First-principles data

half-Heusler PtMgSb, +1% biaxial strain in (110), no Poisson relaxation; LAK; density of states N(E) averaged over approximately EF ± 0.2 eV: 0.404 states/eV per atom; average Fermi velocity: 8.231 10⁵ m/s; strain energy Es: 2.730 meV atom⁻¹; ⟨σ∥⟩ (tension positive): 2.015 GPa
TiRhAl2 (P4mm), on the lattice of TiAgAl2; LAK; density of states N(E) averaged over approximately EF ± 0.2 eV: 0.613 states/eV per atom; average Fermi velocity: 3.144 10⁵ m/s